crystal, space group, case, functional, remark, result, experiment
β-silicon nitride, -, "O on the N site (ON) (site 1 of 2), 6.25% O substitution", GFN1-xTB (tight binding), -, computed largest energy gap near the Fermi level 4.106 eV; computed energy separation between the highest filled and lowest empty states 0.000 eV, undoped Si3N4 (amorphous): band gap 5.0 eV (298 K)
AsLi₂Mg₂P, P-4m2, -, PBEsol+D3(BJ), doubtful: it includes the strain energy of another functional's geometry, formation energy referenced to the F-43m phases of LiMgP and LiMgAs 3.155 meV/atom, -
Nb₂O₈VW, Cmm2, -, PBEsol, not the ground state, magnetic moment 0.19 μB per atom, -
(11-20)-oriented CoO₂Pd delafossite surface, -, 8.4 Å thick film, LDA, -, mean nearest-neighbour (NN) spacing 1.868 angstrom; height difference between the highest and lowest nuclei in the film 6.920 angstrom; smallest interatomic separation 1.807 angstrom, -
(110)-oriented KNaSe surface, F-43m, 7.7 Å thick film, HSE06@PBE, -, computed band gap Eg 2.59 eV, -
Sc2In3AlN6, Pm, "neutral N vacancy (next to 1 Al, 3 In and 2 Sc), 24-atom cell", r²SCAN, -, computed largest energy gap near the Fermi level 1.088 eV; computed energy separation between the highest filled and lowest empty states 0.000 eV, -
Ga₂In₂Se₃Te, -, "As on the Se site (AsSe) (site 3 of 3) in a sheet, 16.7% As substitution", HSE06+D3(BJ), -, computed largest energy gap near the Fermi level 1.461 eV; computed energy separation between the highest filled and lowest empty states 0.000 eV; net spin magnetisation per cell 1 μB; largest atomic spin magnetic moment 0.217 μB, -
GeSiW, I4mm, -, PBE, -, a-axis lattice constant 3.286 angstrom; c-axis length 8.081 angstrom; volumetric mass density 10.83 g/cm³; mean nearest-neighbour (NN) spacing 2.647 angstrom; smallest interatomic separation 2.645 angstrom, -
BaMn₂O₆Sr, P-6m2, -, PBEsol, not the ground state, ΔHf -2.33 eV per atom, -
TiSn2Se6, C2/m, "sheet, 2 layers", PBE, -, E_vac − EF 5.54 eV, -
(11-20)-oriented C₂HfSi surface, R3m, 8.2 Å thick film, HSE06@PBE, -, electron affinity 2.73 eV, -
HgGeSe2, Pmn21, "(100) surface, 5.9 Å film", PBE, -, surface energy σ 0.26 J m⁻², -
As₃Ga₄Sb, P3m1, "neutral vacancy on the Ga sublattice (VGa) (site 4 of 4), 32 atoms per supercell, pure elements as reference", r2SCAN+rVV10, doubtful: it includes the strain energy of another functional's geometry, defect formation energy 1.88 eV, -
CaLiPt₁₂Zr₂, I4/mmm, -, PET-OMat-S (machine-learned potential), -, ΔHf -0.78 eV per atom, -
(110)-oriented CNZr₂ surface, P4/mmm, 7.0 Å thick film, AM05, -, "near-Fermi-level density of states (DOS, window half-width ≈ 0.2 eV) 0.286 states/eV per atom", -
IPTi, P3m1, -, optB88-vdW, -, computed largest energy gap near the Fermi level 0.683 eV; computed energy separation between the highest filled and lowest empty states 0.683 eV, -